Calculated properties

With r2SCAN meta-GGA, we obtain for tetragonal SnPd₅Mg (P4/mmm, no. 123) a bulk modulus of 135 GPa.
Calculations on tetragonal Cd₄SSe₂Te (P4/mmm, no. 123) with MACE-MPA-0 (machine-learned potential) yield a bulk modulus of 47 GPa.
With PET-OMat-S (machine-learned potential), we obtain for rhombohedral Hg₆S₅Te (R3, no. 146) a bulk modulus of 44 GPa.
With PET-MAD-S 1.6 (machine-learned potential), we obtain for TaHfW2 (Fm-3m) (on the lattice of TaNbW2) a bulk modulus of 201 GPa.
Calculations on monoclinic In₂Ag₂Te₃S (C2, no. 5) with PET-OMAD-S (machine-learned potential) yield a bulk modulus of 44 GPa.
Calculations on monoclinic Pt₅S (C2/m, no. 12) with r2SCAN meta-GGA yield a bulk modulus of 213 GPa.
With r2SCAN meta-GGA, we obtain for cubic PdTe (F4̄3m, no. 216) a bulk modulus of 76 GPa.
With PET-OMat-S (machine-learned potential), we obtain for orthorhombic Zn₄Au₅Pd (Cmmm, no. 65) a bulk modulus of 120 GPa.
With DFT (PBEsol), we obtain for trigonal Pb₃H₄Br₂ (P3̄m1, no. 164) a bulk modulus of 13 GPa.
Calculations on monoclinic IrMg₂O₄ (P2/m, no. 10) with r2SCAN meta-GGA yield a bulk modulus of 145 GPa.
With HSE06 hybrid DFT, we obtain for RbK4CuAs2 (R-3m) (on the lattice of RbK4CuSb2) (remark: doubtful: the differences between the cells may be largely numerical noise or rounding) a bulk modulus of 6 GPa.
With PET-OMAD-S (machine-learned potential), we obtain for tetragonal Ru₂BaGeP (I4mm, no. 107) a bulk modulus of 75 GPa.
With r2SCAN meta-GGA, we obtain for tetragonal MnNi₃La₂Ge₄ (P4̄m2, no. 115) a bulk modulus of 108 GPa.
With SevenNet-l3i5 (machine-learned potential), we obtain for cubic Cu₆LuN₈ (Fm3̄m, no. 225) (at the lattice parameters of LuCu₆O₈) a bulk modulus of 143 GPa.
Calculations on rhombohedral RbCsBr₂Cl₄ (R3̄m, no. 166) with HSE06 hybrid DFT yield a bulk modulus of 10 GPa.
With PET-OMat-S (machine-learned potential), we obtain for tetragonal CdGeS₂ (P4/mmm, no. 123) (at the lattice parameters of MgGeS₂) a bulk modulus of 91 GPa.